Calculated properties

PBEsol on r²SCAN+rVV10 geometries gives a shorted capacitor of polar (Pca21) Hf0.5Zr0.5O2 (001) between Si-ended CoSi2(001) electrodes (8 cation planes thick, ordered alloy, fluorite-type CoSi2 strained to fit the film, abrupt single-domain model, polarization counted from cubic fluorite) (remark: not checked against measurements; the electrode is strained by up to 5.1%) an out-of-plane electric field in the film (negative when opposite to the polarization) of -0.1 MV/cm.
HSE06 on r²SCAN geometries gives an O atom (bonded to 2 Ga and 1 Zn; 2.71 Å from the defect) at an O vacancy holding one H (charge -1; as H on metal; the missing O was bonded to 2 Ga and 1 Zn; nearest metals Ga at 1.8 Å, Ga at 1.9 Å, Ga at 3.1 Å, Ga at 3.1 Å and Zn at 3.3 Å) in Ga-Zn-O in the amorphous phase (Ga:Zn at. ratio 2:1) (remark: such values missed their lab check; a learned potential made the glass; metals trap two of the electrons) a ¹⁷O C_Q of 6.24 MHz.
PBEsol on r²SCAN geometries predicts that interstitial Co in amorphous Ta2O5 (average of the lowest-energy sites of the cells) (remark: not checked against measurements; a learned potential made the glass) has a transition level ε(3+/2+) measured from the VBM of 1.10 eV and a transition level ε(2+/+) measured from the VBM of 2.19 eV.
HSE gives wurtzite GaN with Mg on 12.5% of the cation sites and Sn on 12.5% of the cation sites (stress-free, one quasi-random Ga36Mg6Sn6N48 cell, single domain) (remark: not checked against measurements) an elastic constant C11 of 322 GPa, an elastic constant C12 of 124 GPa, an elastic constant C13 of 94 GPa, an elastic constant C33 of 329 GPa and an elastic constant C44 of 88 GPa.
HSE06 on r²SCAN geometries gives an O atom (bonded to 4 In at 2.07 to 2.28 Å) (the lower in coupling of 2 such) in In2O3 (amorphous) (defect-free, melt-quenched sample 6) (remark: such values missed their lab check; a learned potential made the glass) a ¹⁷O C_Q of -2.34 MHz.
binary-encounter-Bethe (BEB) theory on G0W0 levels//ωB97X-D3(BJ) gives gaseous Pd(PMe3) (name: (trimethylphosphine)palladium) (remark: not checked against measurements) a total electron-impact ionization cross section at 8 eV of 0.490 Å², a total electron-impact ionization cross section at 10 eV of 2.05 Å², a total electron-impact ionization cross section at 12 eV of 3.63 Å², a total electron-impact ionization cross section at 15 eV of 6.42 Å², a total electron-impact ionization cross section at 20 eV of 11.4 Å² and a total electron-impact ionization cross section at 30 eV of 17.9 Å².
r²SCAN gives an O atom (bonded to 4 Zn; 2.66 Å from the defect) at interstitial H (charge -1; as a hydroxyl; nearest metals Zn at 2.3 Å, Zn at 2.4 Å, Zn at 2.5 Å, Zn at 2.5 Å and Zn at 2.5 Å) in In-Zn-O in the amorphous phase (In:Zn at. ratio 1:3) (remark: not checked against measurements; a learned potential made the glass; it may ionize in a larger cell; metals trap two of the electrons, and in HSE06 such forms are almost never as stable as charge +1; without the cell's charged background, about 0.2 eV higher per unit of positive charge; with the core hole its sign may differ) an initial-state oxygen 1s core-electron binding energy minus its mean value in the film without defects of -0.03 eV and an O 1s BE shift (initial state only, same atom, defective minus pristine) of -0.05 eV.
RPBE predicts that Mo on an interfacial Si site (coincidence interface, Si-terminated CoSi2(111) / N-terminated WC-type TaN(0001)) (1 solute per 0.86 nm², 7:12 surface unit cell match, twist angle 10.9°, TaN strain -2.2% and -2.2%) (remark: not checked against measurements; an idealized interface, with no sites tried inside the TaN; a lower structure may exist; the clean interface may be only metastable) has a minimum segregation energy over all sites, relative to a substitutional site in bulk CoSi2 (negative if bound) of -0.77 eV.
r²SCAN on r²SCAN+rVV10 geometries gives one Ar atom in amorphous phase of AlN (at one cell's bottleneck, in a ring of 6 Al and 6 N atoms, centred 1.68 Å from the nearest atom of the undisturbed glass, closest contact Ar to N 2.36 Å) (remark: not checked against measurements; a learned potential made the glass; bonds of the glass change; a lower path may be missing) an energy barrier for permeation from the gas phase to the highest saddle point on the most favourable path through the glass of 7.75 eV and a bottleneck energy of the easiest diffusion path through the glass, relative to the most stable site of 4.10 eV.
r²SCAN+rVV10//rev-vdW-DF2 predicts that the reaction Ir(cod)* → Ir(cyclo[CCH2CH2CHCHCH2CH2CH])* + H* on Ir(100) (cod: 1,5-cyclooctadiene) (remark: the same calculation in rev-vdW-DF2 missed its lab check) has an activation barrier relative to the adsorbed reactant of 0.46 eV.
r²SCAN+rVV10 predicts that vanadium on the aluminum site in Al4Sb3As in P-43m (alloy with ordered site occupancies) has a nearest-neighbour V–As distance, charge state 0 of 2.51 Å, an off-center distance of the V dopant, charge state 0 of 0.10 Å, a nearest-neighbour V–As distance, charge state -1 of 2.52 Å and an off-center distance of the V dopant, charge state -1 of 0.27 Å.
r²SCAN predicts that diffusion of the interstitial Cu along the Σ13 (31-40) twin boundary in WC-type TaN (remark: not checked against measurements) has a segregation energy of the defect from the TaN lattice interior (negative = trapped at the boundary) of -5.67 eV.
RPBE on rescaled r²SCAN geometries gives interstitial Cl in PtAl2 in Fm-3m (most stable site, Cl takes a site of Pt and pushes that atom out, Cl next to 8 Al, host Pt displaced off the lattice sites, Cl taken from Cl2 gas) (remark: not checked against measurements; the lowest interstitial has a host atom off its site, which may take a high barrier to reach; in the undisturbed crystal it would dissolve less, bind to vacancies much more strongly and perhaps move faster) an E_sol (no ZPE) of 0.84 eV and a solution energy E_sol with r²SCAN ZPE of 0.84 eV.
TASK on r²SCAN geometries gives heavily Ti-doped 4H-SiC (P6_3mc) with 2.78% substitution on the C sublattice (1.3×10²¹ cm⁻³) (periodic neutral impurity centers of C1h symmetry, pseudo-cubic site with a first shell of 4 Si, pristine r2SCAN lattice vectors, non-SOC calculation) (remark: not checked against measurements) a calculated mean energy of the second-lowest Ti d level in the gap (above the valence band edge) of 2.05 eV, a calculated bottom of the second-lowest Ti d level in the gap (above the valence band edge) of 1.84 eV, a calculated top of the second-lowest Ti d level in the gap (above the valence band edge) of 2.16 eV, a filling of the second-lowest Ti d level in the gap of 100 % and a share on Ti of the second-lowest Ti d level in the gap of 48 %.
GGA-PBEsol predicts that the B interstitial at the (211) twin boundary of C11b-type MoSi2 (solute coverage of one atom per 0.85 nm²) (remark: not checked against measurements) has a Δ(2γ_int) per solute atom in the Rice-Wang model, solute at its most stable site on either fracture surface (negative = embrittling) of -0.85 eV.
optB88-vdW//rev-vdW-DF2 gives the reaction HCOOH* → HCO* + OH* on Ru(10-15) precovered with 1.8 (Cp) per nm² (1.69 nm² cell) (remark: the same calculation in rev-vdW-DF2 missed its lab check on clean surfaces' barriers; the clean surface's cell may differ in width) a transition-state destabilization relative to the clean surface, both energies referenced to the gas (positive = less stable) of 0.08 eV.